With r2SCAN, we obtain for Cr2Cu2SrBaAs4 (#21) a mean Sr–neighbor distance (20 nearest neighbors) of 3.695 Å.